{"compound": "zincblende gallium(III) phosphide", "system": "vacancy–N defect pair (VGa–NP), charge -3, C3v symmetry, local vibrational mode: the 2nd highest of 2, in a phonon gap", "method": "DFT-r2SCAN", "remark": "its lab check passed, but had no case like this", "harmonic frequency ω [1/cm]": 298, "harmonic vibrational frequency (64-site supercell, single k-point) [1/cm]": 302, "harmonic vibrational frequency with the defect's ¹⁴N replaced by ¹⁵N [1/cm]": 295}
{"compound": "SnSSe/ZrSe2 heterobilayer (top/bottom) in AbC/CaB stacking, upper layer S-Sn-Se bottom to top", "system": "bottom-up stacking notation, uppercase anions, strained into a commensurate 1×1 cell", "method": "r²SCAN+rVV10", "remark": "not checked against measurements", "energy difference ΔE from the AbC AbC configuration [meV per unit cell]": 87.20, "vdW gap d_vdW (atomic plane to atomic plane) [angstrom]": 3.728, "ΔV (top vacuum − bottom vacuum) [mV]": 400.5}
{"compound": "NH2/H-terminated GaN(10-10) (one NH2 per surface Ga, one H per surface N)", "system": "etch step *Ga + *NH + HF(g) + H2O(g) → *Ga-F + *NH-H + H2O(g) (HF splitting its H-F bond over Ga and NH, with H2O as the proton's relay), 0.99 nm² supercell", "method": "RPBE//r²SCAN+rVV10", "remark": "not checked against measurements", "co-adsorption energy of the two reactant molecules (negative if bound) [eV]": -0.76, "E(separated products) − E(separated reactants) [eV]": 2.10, "overall reaction energy at the best site identified (reactants and products both separated) [eV]": 1.40, "reaction energy from separated reactants to adsorbed products [eV]": 1.70}
{"compound": "amorphous mixed oxide of indium, gallium and zinc in the atomic proportions 1:4:1", "system": "O atom (neighbours Ga at 1.86 Å (which has 4 O), Zn at 1.90 Å (4 O), Ga at 1.98 Å (4 O); 2.57 Å from the defect) at an O vacancy (charge +1; the missing O was bonded to 2 Ga and 1 Zn; nearest metals Ga at 1.7 Å, Ga at 2.5 Å, Zn at 2.6 Å, Ga at 2.9 Å and Ga at 3.5 Å)", "method": "DFT-r2SCAN", "remark": "not checked against measurements; a learned potential made the glass; it may ionize in a larger cell; this form is never the stable one in HSE06", "¹⁷O isotropic hyperfine coupling constant [MHz]": -120, "¹⁷O hyperfine principal value (smallest in magnitude) [MHz]": -113, "¹⁷O HFC tensor principal value of intermediate magnitude [MHz]": -113, "principal value of A(¹⁷O) with the largest magnitude [MHz]": -134}
{"compound": "(0001)-oriented AlN with OH (θ = 0.75) and H2O (θ = 0.25) preadsorbed on separate top Al atoms, plus HF adsorbed at an areal density of 6.0 × 10¹⁴ cm⁻²", "system": "surface unit cell of 1.00 nm²", "method": "r²SCAN+rVV10", "remark": "a rebuilt layer, which a real surface needn't reach; the polar slab has an unscreened field; the starting surface has a lower form", "average Bader atomic charge before the modification, for lifted surface Al bonded to 2 of the added F [e]": 2.52, "mean net Bader charge after modification, lifted surface Al atoms bonded to 2 added F atoms [e]": 2.62}
{"compound": "amorphous In-Zn oxide (In:Zn = 1:5)", "system": "Zn atom (bonded to 4 O at 1.93 to 2.10 Å), defect-free, quenched sample 6", "method": "r²SCAN with semicore states", "remark": "such values missed their lab check; a learned potential made the glass", "⁶⁷Zn C_Q [MHz]": -25.0}
{"compound": "oxidation by aqueous H2SO5 of the Si–Si bond in silicon modeled as a SiH2(OH)–SiH3 cluster", "system": "3 more explicit waters, c(etchant) = 1 mol/L, etchant preassembled, oxidation in multiple steps", "method": "r²SCAN-D4/SMD//B3LYP-D4", "remark": "this method missed its lab check", "Gibbs free energy of the reactant complex relative to the separated reactants at 25 °C [kJ/mol]": 13.3, "ΔG at 25 °C from the separated reactants to the first transition state (Si–O bond formation with hydrogen transfer) [kJ/mol]": 53.4, "ΔG(INT) vs. separated reactants (adduct, 25 °C) [kJ/mol]": 44.5, "TS2 free energy at 25 °C referenced to infinitely separated reactants (Si-O bond making, Si-Si and O-O bond breaking, 2 H transfers) [kJ/mol]": 46.5, "ΔGPC relative to isolated reactants (T = 25 °C) [kJ/mol]": -509.3}
{"compound": "hexagonal niobium mononitride", "space_group": "P-6m2", "system": "Fe at an interstitial site (Fe_i)", "method": "optB86b-vdW on r²SCAN geometries", "remark": "not checked against measurements", "solution energy of Fe relative to bulk Fe [eV]": 6.23}
{"compound": "bare InP (110) substrate", "system": "C atom (bonded to H and 2 C) of intact adsorbed hexafluoroacetylacetone (enol), surface coverage 0.68 nm⁻²", "method": "r²SCAN+rVV10", "bond length d(C-H) [angstrom]": 1.08, "min. C-C bond distance [angstrom]": 1.35, "longest C-C bond distance [angstrom]": 1.49, "vertical distance above the highest heavy atom of the adsorbate-free surface [angstrom]": 1.8}
{"compound": "the gas-phase protolysis MoF5 + HN(CH3)2 → Mo(N(CH3)2)F4 + HF", "method": "ωB97X-D3(BJ)", "distance between the newly bonded Mo and N atoms in the first product [angstrom]": 1.86, "BO_Mayer(Mo–N) of the new bond in product 1": 1.33, "Hirshfeld charge q(Mo) in the first product [e]": 0.96, "length of the new hydrogen–fluorine bond in the second reaction product [angstrom]": 0.93, "MBO(H–F) for the new bond in the second product": 0.97}
{"compound": "tetragonal PbTiO3", "space_group": "P4mm", "system": "Mn on Ti's site", "method": "r²SCAN with HSE06 band edges", "remark": "a charge may not be stable; this method missed its lab check", "highest stable charge q [e]": 1}
{"compound": "cubic aluminium arsenide", "space_group": "F-43m", "system": "As recoil, one simulation of a primary knock-on atom with 4 bonds to aluminum, 0 K cell of 144 atoms, launched with 11.9 eV roughly 3° off [-1-1-1] and 3° from head-on toward a bonded neighbor, launch line passing 0.1 Å from the aluminum atom 2.5 Å ahead", "method": "RPBE on r²SCAN geometries", "remark": "not checked against measurements", "stored energy of the relaxed damage [eV]": 4.70}